Computed values

* Rb3Lu2(AsO4)3 (C2, #5): r2SCAN low-frequency dielectric constant 9.7
* YBO3 (R-3c, #167): r2SCAN low-frequency dielectric constant 12.6
* Ca3In2N4 (C2/m, #12): r2SCAN low-frequency dielectric constant 22.2
* Ac2AsO4(N3) (P-1): r²SCAN+rVV10 low-frequency dielectric constant 11.7
* TlNi2S3 (R-3m, #166): r²SCAN+rVV10 low-frequency dielectric constant 22.5
* KNa2CuO2 (I4mm, #107): r2SCAN low-frequency dielectric constant 8.2
* MgIn2Se4 (P-1, #2): r2SCAN low-frequency dielectric constant 9.4
* Na2CaZrF8 (I-4): r2SCAN low-frequency dielectric constant 11.3
* Na2BeGeO4 (I-4, #82): r2SCAN low-frequency dielectric constant 7.6
* Sr2GaNbO6 (I4/m, #87): r2SCAN low-frequency dielectric constant 29.8
* LiLuTe2 (P3m1, #156): r²SCAN+rVV10 low-frequency dielectric constant 12.1
* TlPd2S3 (P-3m1, #164): r2SCAN low-frequency dielectric constant 23.1
* TlC2O2 (C2/m): r²SCAN+rVV10 low-frequency dielectric constant 13.1
* BaB2O3F2 (P31m, #157): r2SCAN low-frequency dielectric constant 9.0
* CaLu2O4 (Pnma, #62): r2SCAN low-frequency dielectric constant 29.6
* ilmenite NaSbO3: r²SCAN+rVV10 low-frequency dielectric constant 7.2
* Ge2TeI2 (R3m): r²SCAN+rVV10 low-frequency dielectric constant 45.1
* PbSb2Te4 (P-3m1, #164): r²SCAN+rVV10 low-frequency dielectric constant 98.2
* TbSiBO5 (P31, #144): r2SCAN low-frequency dielectric constant 10.9
* K2SiO3 (Cmcm, #63): r²SCAN+rVV10 low-frequency dielectric constant 5.6
* NaLi3Zn2Cl8 (P21/m, #11): r²SCAN+rVV10 low-frequency dielectric constant 6.7
* BeAlF5 (Cmc21): r²SCAN+rVV10 low-frequency dielectric constant 3.7
* Ba3Hf2O7 (I4/mmm): r2SCAN low-frequency dielectric constant 30.2
* AuSiP (R3m, #160): r²SCAN+rVV10 low-frequency dielectric constant 12.9
* RbCu2I3 (Cmcm, #63): r²SCAN+rVV10 low-frequency dielectric constant 7.8
* LiPb2InS4 (C2/m, #12): r²SCAN+rVV10 low-frequency dielectric constant 41.7
* CeTi2O6 (P-31m, #162): r2SCAN low-frequency dielectric constant 62.3
* MgVO(PO4)F2 (Aea2, #41): r2SCAN low-frequency dielectric constant 8.9
* K2NbO3(OH) (P21, #4): r2SCAN low-frequency dielectric constant 71.2
* LiNbO3-type LiTaO3: HSE06 low-frequency dielectric constant 37.6; vs measured: static permittivity = 41
* HoCu3Cl6 (R3, #146): r2SCAN low-frequency dielectric constant 6.9
* TlPO3 (P-421c): r²SCAN+rVV10 low-frequency dielectric constant 16.3